Calculations on a 2D form of BiSb3Se2Te4 with PBE+D3(BJ) yield an electron affinity of 4.41 eV.
Calculations on the MgS (10-10) surface [P63mc] (10.3-Å-thick slab) with HSE06@PBE yield an electron affinity of 3.19 eV.
Calculations on the ordered Sn0.5Ge0.5 (110) surface [F-43m] (8.6 Å thick hydrogen-passivated film) with DFT-LDA yield an electron affinity of 4.02 eV.
With DFT (PBE), we obtain for a 2D form of ordered PtSe0.75S0.25Te (remark: doubtful) an electron affinity of 4.75 eV.
With DFT (PBE), we obtain for the (100) surface of PbSbS2Br [C2/m] (13.7 Å film) an electron affinity of 4.33 eV.
Calculations on the rock-salt GeTe (100) surface [Fm-3m] (18.0-Å-thick slab) with RPBE (remark: doubtful: the cells may differ in a second way, such as a distortion that only some of them made, so their differences needn't come from the stated change) yield an electron affinity of 3.73 eV. When GeTe (R3m) is measured, the electron affinity is 4.2 eV (2e+20 carriers per cm³, from Al-Al2O3-GeTe junction, tunnelling).
With DFT (PBEsol), we obtain for the (11-20) surface of InGaPSb [R3m] (8.4 Å film) an electron affinity of 4.00 eV.
With r2SCAN meta-GGA, we obtain for the ZnMg2O3 (001) surface [Immm] (4.5-Å-thick slab) an electron affinity of 3.15 eV.
With vdW-DF-cx, we obtain for the Al4GeO8 (001) surface [C2/m] (22.7-Å-thick slab) an electron affinity of 4.73 eV.
With DFT (PBEsol), we obtain for the (001) surface of rutile-type ZrO2 [P42/mnm] (6.5 Å film) an electron affinity of 2.55 eV. In the lab, ZrO2 (phase not stated) shows an electron affinity of 2.4 eV.
Calculations on a 2D form of ordered WSe1.75S0.25 with HSE06 hybrid DFT (remark: doubtful) yield an electron affinity of 3.28 eV.
Calculations on the AlInCdO4 (11-20) surface [R3m] (5.0-Å-thick slab) with PBE+D3 yield an electron affinity of 4.67 eV.
Calculations on a 2D form of ordered GaSe0.5S0.5 [R3m] (2 monolayers) with DFT (PBE) (remark: doubtful) yield an electron affinity of 3.48 eV.
Calculations on a sheet of Hf2ZrS4Se2 [C2/m] (1 layer) with vdW-DF-cx yield an electron affinity of 5.12 eV.
Calculations on the (100) surface of KC [Immm] (7.0 Å film) with HSE03 yield an electron affinity of 1.01 eV.
Calculations on a 2D form of Bi3SbTe6 [Cm] (1 monolayer) with PBE+D3(BJ) yield an electron affinity of 4.26 eV.
With SCAN, we obtain for the Sn2Pb3S5 (010) surface [C2/m] (11.7-Å-thick slab) an electron affinity of 3.07 eV.
With DFT-LDA, we obtain for a sheet of In2SeS [R3m] (3 layers) (remark: doubtful) an electron affinity of 5.20 eV.
Calculations on a slab model of the (110) surface of NaCl (roughly 8 Å in thickness, outermost Na sites occupied by Ag) with HSE06@PBE yield an electron affinity of 4.03 eV.
With r2SCAN meta-GGA, we obtain for a 2D form of WSeTe (remark: doubtful) an electron affinity of 4.08 eV.
Calculations on the (001) surface of KF [Fm-3m] (8.1 Å film) with PBE+D3(BJ) yield an electron affinity of 0.86 eV.
Calculations on a 2D form of ordered MoS1.5Se0.5 [C2/m] (1 monolayer) with rev-vdW-DF2 (remark: doubtful) yield an electron affinity of 4.04 eV.
With PBE+D3, we obtain for a slab model of the (10-10) surface of Bi2LaLi3 (~12 Å thick) an electron affinity of 3.65 eV.
With HSE06 hybrid DFT, we obtain for the (100) surface of SiSn [Pmma] (4.1 Å film, hydrogen-capped) an electron affinity of 2.79 eV.
Calculations on a sheet of MgCdI4 with DFT-LDA yield an electron affinity of 4.00 eV.
With DFT (PBE), we obtain for the rhombohedral Sb (11-20) surface (6.6-Å-thick slab) an electron affinity of 4.39 eV.
With r2SCAN meta-GGA, we obtain for Cr incorporated on the W sublattice in a sheet of ordered Mo0.5W0.5Se2 (doped with 25% chromium) (remark: doubtful) an electron affinity of 4.09 eV.
With DFT (PBEsol), we obtain for the LiAgCl2 (10-10) surface [R-3m] (6.5-Å-thick slab) an electron affinity of 4.63 eV.
Calculations on the MgPbSSe (11-20) surface [R3m] (8.0-Å-thick slab) with HSE06@PBE yield an electron affinity of 3.06 eV.
With HSE06@PBE, we obtain for the GeSi2 (11-20) surface [P3m1] (3.9 Å thick hydrogen-passivated film) an electron affinity of 2.60 eV.
With DFT (PBEsol), we obtain for a slab model of the (11-20) surface of CdSiP2 (roughly 8 angstroms thick, using the ordered phase's crystallographic axes) an electron affinity of 4.67 eV.
Calculations on the ordered PbS0.5Se0.5 (100) surface [Pmn21] (6.4-Å-thick slab) with HSE06 hybrid DFT yield an electron affinity of 3.67 eV.